Simulation summary

Task: estimate the LAK on r2SCAN geometries result for a Zn atom (bonded to 4 O; 3.89 Å from the defect) at an O vacancy (charge 0; the missing O was bonded to 1 In and 3 Zn; nearest metals Zn at 1.6 Å, Zn at 1.8 Å, In at 1.9 Å, Zn at 2.5 Å and Ga at 3.3 Å) in InGaZnO4 (amorphous) (remark: such values missed their lab check; a learned potential made the glass; the sign means little, as η is near 1).
Answer: electric quadrupole interaction constant C_Q(⁶⁷Zn) -25.3 MHz

Task: estimate the LAK on r2SCAN geometries result for a Zn atom (bonded to 4 O; to 5 O without the defect; 2.03 Å from the defect) at an O vacancy (charge +2; the missing O was bonded to 1 In, 1 Ga and 2 Zn; nearest metals Zn at 2.0 Å, Ga at 2.1 Å, In at 2.3 Å, Zn at 2.8 Å and Zn at 3.0 Å) in amorphous 5:1:6 indium-gallium-zinc oxide (remark: such values missed their lab check; a learned potential made the glass).
Answer: electric quadrupole interaction constant C_Q(⁶⁷Zn) 18.3 MHz

Task: estimate the LAK on r2SCAN geometries result for a Zn atom (bonded to 4 O; 2.56 Å from the defect) at an O vacancy (charge 0; the missing O was bonded to 1 Ga and 2 Zn; nearest metals Ga at 1.5 Å, Zn at 1.6 Å, Zn at 2.6 Å, Ga at 2.9 Å and Zn at 3.7 Å) in amorphous 1:3:6 indium-gallium-zinc oxide (remark: such values missed their lab check; a learned potential made the glass; includes a lasting rearrangement of the glass).
Answer: electric quadrupole interaction constant C_Q(⁶⁷Zn) -33.0 MHz

Q: What does r2SCAN give for a Zn atom (bonded to 4 O; to 5 O without the defect; 2.35 Å from the defect) at an O vacancy holding one H (charge -1; as H on metal; the missing O was bonded to 2 In and 2 Zn; nearest metals In at 1.7 Å, Zn at 1.9 Å, Zn at 2.0 Å, Zn at 2.6 Å and Zn at 3.3 Å) in amorphous 1:1:2 indium-gallium-zinc oxide (remark: such values missed their lab check; a learned potential made the glass; it may ionize in a larger cell; metals trap two of the electrons, and in HSE06 such forms are almost never as stable as charge +1; includes a lasting rearrangement of the glass)?
A: The electric quadrupole interaction constant C_Q(⁶⁷Zn) is 30.9 MHz and the EFG asymmetry parameter η is 0.63.

Q: What does LAK on r2SCAN geometries give for a Zn atom (bonded to 4 O; 3.60 Å from the defect) at an O vacancy holding one H (charge +1; as H on metal; the missing O was bonded to 2 Ga and 1 Zn; nearest metals Ga at 2.0 Å, Ga at 2.0 Å, Zn at 2.9 Å, Ga at 3.2 Å and Ga at 3.3 Å) in amorphous In-Ga-Zn oxide (In:Ga:Zn = 1:3:2) (remark: such values missed their lab check; a learned potential made the glass)?
A: The electric quadrupole interaction constant C_Q(⁶⁷Zn) is -22.0 MHz.

Q: What does HSE06 on r2SCAN geometries give for a Zn atom (bonded to 4 O at 1.90 to 2.35 Å) in amorphous 4:2:3 indium-gallium-zinc oxide (non-defective cell, melt-quench realization 4) (remark: such values missed their lab check; a learned potential made the glass)?
A: The electric quadrupole interaction constant C_Q(⁶⁷Zn) is 31.0 MHz.

Q: What does r2SCAN with semicore states give for a Zn atom (bonded to 4 O at 1.89 to 2.04 Å) (the higher in coupling of 2 such) in a-InZnO (In:Zn = 1:3) (non-defective cell, melt-quench realization 3) (remark: such values missed their lab check; a learned potential made the glass)?
A: The electric quadrupole interaction constant C_Q(⁶⁷Zn) is -18.5 MHz.

Q: What does r2SCAN give for a Zn atom (bonded to 4 O; 3.08 Å from the defect) at an O vacancy (charge +2; the missing O was bonded to 2 Ga and 1 Zn; nearest metals Zn at 2.6 Å, Ga at 3.0 Å, Zn at 3.1 Å, Ga at 3.1 Å and In at 3.1 Å) in amorphous 1:1:4 indium-gallium-zinc oxide (remark: such values missed their lab check; a learned potential made the glass; includes a lasting rearrangement of the glass; the sign means little, as η is near 1)?
A: The electric quadrupole interaction constant C_Q(⁶⁷Zn) is 16.2 MHz and the EFG asymmetry parameter η is 0.90.

Task: estimate the r2SCAN result for a Zn atom (bonded to 4 O; 3.86 Å from the defect) at an O vacancy (charge 0; the missing O was bonded to 3 In and 1 Ga; nearest metals Ga at 1.6 Å, In at 1.9 Å, In at 2.4 Å, In at 2.4 Å and Ga at 3.5 Å) in amorphous 2:1:2 indium-gallium-zinc oxide (remark: such values missed their lab check; a learned potential made the glass).
Answer: electric quadrupole interaction constant C_Q(⁶⁷Zn) 11.2 MHz and EFG asymmetry parameter η 0.50

Q: What does r2SCAN give for a Zn atom (bonded to 4 O; 2.56 Å from the defect) at interstitial H (charge +1; as a hydroxyl; nearest metals Ga at 2.4 Å, Zn at 2.5 Å, Zn at 2.6 Å, Zn at 3.1 Å and Ga at 3.2 Å) in amorphous 5:1:3 indium-gallium-zinc oxide (remark: such values missed their lab check; a learned potential made the glass; includes a lasting rearrangement of the glass)?
A: The electric quadrupole interaction constant C_Q(⁶⁷Zn) is 19.4 MHz and the EFG asymmetry parameter η is 0.22.

Task: estimate the r2SCAN result for a Zn atom (with a share of the trapped electrons; neighbours O at 1.93, 2.08 and 2.14 Å; nearest metal Ga at 2.41 Å; 3.67 Å from the defect) at interstitial H (charge -1; as a hydroxyl; nearest metals Ga at 2.4 Å, Zn at 2.4 Å, Ga at 2.7 Å, Ga at 2.8 Å and Ga at 2.8 Å) in amorphous Ga-Zn oxide (Ga:Zn = 1:1) (remark: such values missed their lab check; a learned potential made the glass; metals trap two of the electrons, and in HSE06 such forms are almost never as stable as charge +1; includes a lasting rearrangement of the glass).
Answer: electric quadrupole interaction constant C_Q(⁶⁷Zn) -19.5 MHz and EFG asymmetry parameter η 0.43

Q: What does LAK on r2SCAN geometries give for a Zn atom (bonded to 4 O; 2.52 Å from the defect) (the lower in coupling of 2 such) at interstitial H (charge -1; as a hydroxyl; nearest metals Zn at 2.5 Å, Zn at 2.5 Å, In at 2.5 Å, Zn at 2.6 Å and Zn at 2.8 Å) in a-InZnO (In:Zn = 1:2) (remark: such values missed their lab check; a learned potential made the glass; metals trap two of the electrons, and in HSE06 such forms are almost never as stable as charge +1)?
A: The electric quadrupole interaction constant C_Q(⁶⁷Zn) is -30.3 MHz.